DFT results

| Crystal | Symmetry | System | Functional | Remark | net reaction energy per atom removed [eV] |
|---|---|---|---|---|---|
| F-covered bixbyite In₂O₃(111) with 3.4 F atoms per nm² | - | reaction In* + 3 F* + CH3COOH(g) → In vacancy + InF2(CH3COO)(g) + HF(g) at a top In atom (originally bonded to 3 O and 3 F), 1.78 nm² cell | RPBE//r2SCAN+rVV10 | r2SCAN+rVV10 missed its lab check on which materials etch | 3.40 |
| bulk Sc₂O₃ crystal | Ia-3 | etch reaction 1/2 Sc2O3(s) + 3 H(Me2amd)(g) → Sc(Me2amd)3(g) + 1.5 H2O(g) (Me2amd = N,N'-dimethylacetamidinate) | rev-vdW-DF2//r2SCAN+rVV10 | only r2SCAN+rVV10 has a lab check's verdict | 2.05 |
| F-terminated m-ZrO₂(1̄11) (18.0 F nm⁻²) | - | reaction Zr* + 4 F* + 2 NMe3(g) → Zr vacancy + ZrF4(NMe3)2(g) at a top Zr atom (originally bonded to 6 F; already out on the surface, 6.4 Å from its lattice site), in a rebuilt form of the surface, 1.33 nm² cell | ωB97M-V//r2SCAN+rVV10 | not checked against measurements; the surface has many rebuilt forms, and lower ones may exist; the surface is metastable, as it has a lower form | 0.33 |
| CdF₂ surface with (111) orientation | - | reaction Cd* + 2 F* + SiBr4(g) → Cd vacancy + CdFBr(g) + SiFBr3(g) at a top Cd atom (originally bonded to 7 F), 1.50 nm² cell | rev-vdW-DF2//r2SCAN+rVV10 | r2SCAN+rVV10 missed its lab check on which materials etch | 2.27 |
| GaF3(01-12) at its fivefold site | - | reaction Ga* + 3 F* + en(g) → Ga vacancy + GaF3(en)(g) (en = ethylenediamine) at a top Ga atom (originally bonded to 5 F), 2.01 nm² cell | HSE06-D3(BJ)//r2SCAN+rVV10 | not checked against measurements | 2.22 |
| MnCl2(10-14) | - | reaction Mn* + 2 Cl* + 2 CNCH3(g) → Mn vacancy + MnCl2(CNCH3)2(g) at a top Mn atom (originally bonded to 5 Cl), 1.58 nm² cell | RPBE//r2SCAN+rVV10 | not checked against measurements | -0.33 |
| defective α-AlF₃(011̄2) surface with one AlF₃ added as an ad-unit | - | reaction Al* + 3 F* + 3 H2O(g) → Al(OH)3(g) + 3 HF(g) at the added Al atom (originally bonded to 5 F), 1.92 nm² cell | RPBE//r2SCAN+rVV10 | r2SCAN+rVV10 missed its lab check on which materials etch | 3.29 |
| YF₃(010) slab with one more YF₃ unit | - | reaction Y* + 3 F* + Hacac(g) → YF2(acac)(g) + HF(g) at the added Y atom (originally bonded to 6 F), 1.66 nm² cell | RPBE//r2SCAN+rVV10 | r2SCAN+rVV10 missed its lab check on which materials etch | 1.30 |
| fluorinated rutile SnO₂(110) (9.3 F/nm²) | - | reaction Sn* + 4 F* + 2 SiBr4(g) → Sn vacancy + SnF2Br2(g) + 2 SiFBr3(g) at a top Sn atom (originally bonded to 5 O and 1 F), 1.29 nm² cell | r2SCAN+rVV10 | this method missed its lab check on which materials etch; sensitive to the slab's thickness | 3.69 |
| 5-fold site on the ScF₃(100) surface | - | reaction Sc* + 3 F* + 2 iPrOH(g) → Sc vacancy + ScF(OiPr)2(g) + 2 HF(g) at a top Sc atom (originally bonded to 5 F), 1.62 nm² cell | ωB97M-V//r2SCAN+rVV10 | r2SCAN+rVV10 missed its lab check on which materials etch; includes a rearrangement of the surface; the vacancy's form may be peculiar to r2SCAN+rVV10 | 6.44 |
| bulk Fe | Im-3m | etch reaction Fe(s) + 2 HCl(g) + N2H4(g) → FeCl2(N2H4)(g) + H2(g) | rev-vdW-DF2//r2SCAN+rVV10 | only r2SCAN+rVV10 has a lab check's verdict | -0.20 |
| bulk ZrF₄ crystal | C2/c | etch reaction ZrF4(s) + 4 iPrOH(g) → Zr(OiPr)4(g) + 4 HF(g) | RPBE//r2SCAN+rVV10 | only r2SCAN+rVV10 has a lab check's verdict | 2.59 |